Computed values

tetragonal Al₃Ru₂(110) in I4/mmm, 4.3-Å-thick slab by DFT (LDA) => electronic DOS in a window of about ±0.2 eV centered on the Fermi energy 0.984 states/eV per atom
tetragonal InAu₄(100) in I4/m, 6.6-Å-thick slab by r²SCAN+D3(BJ) (remark: doubtful) => electronic DOS in a window of about ±0.2 eV centered on the Fermi energy 0.236 states/eV per atom
rhombohedral In₄Ag₂PdBa in R3̄m by BLYP (remark: doubtful) => electronic DOS in a window of about ±0.2 eV centered on the Fermi energy 0.407 states/eV per atom
tetragonal Co₈W(001) in I4/mmm, 7.0-Å-thick slab by DFT (PBEsol) => electronic DOS in a window of about ±0.2 eV centered on the Fermi energy 1.291 states/eV per atom, near-EF spin polarization -60.02 %, largest atomic spin magnetic moment 1.616 μB
tetragonal Ru₅TaSi₄ in P4/mmm by vdW-DF-C09 (remark: doubtful) => electronic DOS in a window of about ±0.2 eV centered on the Fermi energy 0.333 states/eV per atom
Pd2Ag5 in C2/c, (001) surface, 11.0 Å film by hybrid DFT (HSE06) (remark: doubtful) => electronic DOS in a window of about ±0.2 eV centered on the Fermi energy 0.229 states/eV per atom
rhombohedral Ni₂CoIrSc₄ in R3̄m by hybrid DFT (HSE06) => electronic DOS in a window of about ±0.2 eV centered on the Fermi energy 0.492 states/eV per atom
RuPtZnAl in F-43m, (110) surface, 17.0 Å film by DFT (PBEsol) (remark: doubtful) => electronic DOS in a window of about ±0.2 eV centered on the Fermi energy 0.514 states/eV per atom
monoclinic CuAg₅ in Cm by DFT (PBEsol) => electronic DOS in a window of about ±0.2 eV centered on the Fermi energy 0.279 states/eV per atom, G_VRH 31.50 GPa, Hill Young's modulus EH 87.04 GPa, polycrystalline Poisson's ratio ν (Hill average) 0.382, polycrystalline longitudinal elastic wave velocity vl 3.957 km/s, polycrystalline transverse sound velocity 1.731 km/s
cubic Rh₂ZrSc(110) in Fm3̄m, 6.8-Å-thick slab by HSEsol => electronic DOS in a window of about ±0.2 eV centered on the Fermi energy 0.590 states/eV per atom
Mo2SeTe3 in Pm, sheet, 1 layer by HSE06+D3(BJ) => electronic DOS in a window of about ±0.2 eV centered on the Fermi energy 0.138 states/eV per atom
tetragonal GaPdMg in I4mm by r²SCAN+rVV10 => electronic DOS in a window of about ±0.2 eV centered on the Fermi energy 0.270 states/eV per atom, Fermi velocity averaged over the Fermi surface 8.929 10⁵ m/s
Y4ScAg5 in P4/mmm, (101) surface, 10.3 Å film by DFT (r2SCAN) => electronic DOS in a window of about ±0.2 eV centered on the Fermi energy 0.736 states/eV per atom
SrCa4Mg, (110) film, about 8 Å thick (on the ordered crystal's own axes), with Cd for the outermost Ca by rMS-RPBEl => electronic DOS in a window of about ±0.2 eV centered on the Fermi energy 0.817 states/eV per atom
orthorhombic PtIr₅(010) in Cmmm, 5.8-Å-thick slab by vdW-DF-cx => electronic DOS in a window of about ±0.2 eV centered on the Fermi energy 1.331 states/eV per atom
CaLa5 in P4/mmm, (110) surface, 7.7 Å film by r²SCAN+SOC (remark: doubtful) => electronic DOS in a window of about ±0.2 eV centered on the Fermi energy 1.399 states/eV per atom
CaMg5La4 in P4/mmm, (101) surface, 15.4 Å film by r²SCAN+D3(BJ) => electronic DOS in a window of about ±0.2 eV centered on the Fermi energy 0.973 states/eV per atom
orthorhombic MoTi(010) in Pmmn, 7.9-Å-thick slab by DFT (PBEsol) => electronic DOS in a window of about ±0.2 eV centered on the Fermi energy 1.154 states/eV per atom
AuSnSb2 in Cmmm, (100) surface, 5.9 Å film by vdW-DF3-opt2 (remark: doubtful) => electronic DOS in a window of about ±0.2 eV centered on the Fermi energy 0.516 states/eV per atom
SrAg2InGa in Imm2, (010) surface, 6.7 Å film by hybrid DFT (HSE06) => electronic DOS in a window of about ±0.2 eV centered on the Fermi energy 0.357 states/eV per atom
cubic AlLa₂Mg(110) in Fm3̄m, 5.4-Å-thick slab by DFT (r2SCAN) => electronic DOS in a window of about ±0.2 eV centered on the Fermi energy 1.439 states/eV per atom
Ba6PtAs2 in C2/m, (010) surface, 6.9 Å film by rMS-RPBEl => electronic DOS in a window of about ±0.2 eV centered on the Fermi energy 0.784 states/eV per atom
rhombohedral AlPd₆La₂(0001) in R3̄m, 11.6-Å-thick slab by DFT (PBEsol) => electronic DOS in a window of about ±0.2 eV centered on the Fermi energy 0.341 states/eV per atom
trigonal InZn₂Sb₂(101̄1) in P3̄m1, 13.4-Å-thick slab by DFT (PBEsol) => electronic DOS in a window of about ±0.2 eV centered on the Fermi energy 0.373 states/eV per atom
L21 InNi₂U by DFT (r2SCAN) => electronic DOS in a window of about ±0.2 eV centered on the Fermi energy 1.406 states/eV per atom, Fermi velocity averaged over the Fermi surface 1.956 10⁵ m/s
orthorhombic CuZrGe(001) in Pnma, 7.3-Å-thick slab by HISS => electronic DOS in a window of about ±0.2 eV centered on the Fermi energy 0.453 states/eV per atom
Sc2Mo2C3 in C2/m, (001) surface, 5.2 Å film by DFT (PBEsol) => electronic DOS in a window of about ±0.2 eV centered on the Fermi energy 0.701 states/eV per atom
orthorhombic CoTi(100) in Pnma, 5.2-Å-thick slab by HISS => electronic DOS in a window of about ±0.2 eV centered on the Fermi energy 0.250 states/eV per atom
tetragonal La₂MgCa(110) in P4/mmm, 11.3-Å-thick slab by DFT (r2SCAN) => electronic DOS in a window of about ±0.2 eV centered on the Fermi energy 1.126 states/eV per atom
cadmium oxide, (101̄0) surface slab, ≈13 Å thick, O → Te substitution at the outermost O sites by DFT (PBEsol) => electronic DOS in a window of about ±0.2 eV centered on the Fermi energy 0.114 states/eV per atom
PdRhScMg, (110) surface slab, ≈11 Å thick, Mg → Li substitution at the outermost Mg sites by v2-sregTM => electronic DOS in a window of about ±0.2 eV centered on the Fermi energy 0.457 states/eV per atom
trigonal Sn₄AgAuPd₂ in P3̄m1 by DFT (r2SCAN) => electronic DOS in a window of about ±0.2 eV centered on the Fermi energy 0.345 states/eV per atom